Within HSE06 hybrid DFT, Ti2Hf3CN4 (space group P-6m2, hexagonal) (remark: doubtful: it includes the strain energy of another functional's geometry) is found to have an E_form of -1.13 eV/atom. HfTiSe2Te2 (space group P3m1, trigonal) was studied in r2SCAN+SOC (remark: doubtful: it includes the strain energy of another functional's geometry), where its E_form equals -1.15 eV/atom. Within HSE06 hybrid DFT, Ti4CN3 (space group P-3m1, trigonal) (remark: doubtful: it includes the strain energy of another functional's geometry) is found to have an E_form of -1.49 eV/atom. K2TaSCl5 (space group I4mm, tetragonal) was studied in N12 (remark: doubtful: it includes the strain energy of another functional's geometry), where its E_form equals -1.49 eV/atom. K2CaMgF6 (space group Fm-3m, cubic) was studied in DFT-LDA, where its E_form equals -3.55 eV/atom. Within PET-OMAD-S (machine-learned potential), CaCu4P2 (space group R-3m) is found to have an E_form of -0.45 eV/atom. Within MACE-MPA-0 (machine-learned potential), RbZnP (space group P63/mmc, hexagonal) is found to have an E_form of -0.42 eV/atom. Within DFT (PBEsol), LaScO2S (space group P4mm, tetragonal) is found to have an E_form of -3.17 eV/atom. Within DFT (PBEsol), AgAlSiO4 (space group I-4, tetragonal) is found to have an E_form of -2.32 eV/atom. CaNbOsGa (space group F-43m, cubic) was studied in PET-MAD-S 1.6+D3(BJ) (machine-learned potential), where its E_form equals -0.06 eV/atom. BaCaCuGe (space group R3m) was studied in HSE06 hybrid DFT, where its E_form equals -0.38 eV/atom. InSb3P2As2 (space group Cm, monoclinic) was studied in PET-OMAD-S (machine-learned potential), where its E_form equals 0.13 eV/atom. Ba2Y2O5 (space group C2/m, monoclinic) was studied in r2SCAN meta-GGA, where its E_form equals -3.35 eV/atom. Within SG4, Ag2InSn (space group Amm2, orthorhombic) is found to have an E_form of -0.05 eV/atom. Pt3Ag2 (space group P-3m1) was studied in LAK (remark: doubtful: it includes the strain energy of another functional's geometry), where its E_form equals -0.01 eV/atom. Within DFT (PBEsol), Cs2Li4PSb (space group Pmm2, orthorhombic) is found to have an E_form of -0.55 eV/atom. LuCuSn (space group P63/mmc, hexagonal) was studied in HSE06 hybrid DFT, where its E_form equals -0.59 eV/atom. Within SOGGA, RuZn2Ga (space group P63/mmc) is found to have an E_form of -0.07 eV/atom. Within HSE06 hybrid DFT, InGaB2As3Sb (space group Cm) is found to have an E_form of 0.05 eV/atom. TiNbGa2 (space group P4/mmm) was studied in r2SCAN-L (remark: doubtful: it includes the strain energy of another functional's geometry), where its E_form equals -0.39 eV/atom. MgTl2Se4 (space group R-3m, rhombohedral) was studied in r2SCAN+D3(BJ), where its E_form equals -0.59 eV/atom. Within AM05, MgHgSe2 (space group Pmn21, orthorhombic) is found to have an E_form of -0.71 eV/atom. MgAu3B (space group Amm2, orthorhombic) was studied in SCAN (remark: doubtful: it includes the strain energy of another functional's geometry), where its E_form equals -0.03 eV/atom. IrRh (space group R-3m, rhombohedral) was studied in RPA@r2SCAN, where its E_form equals -0.06 eV/atom.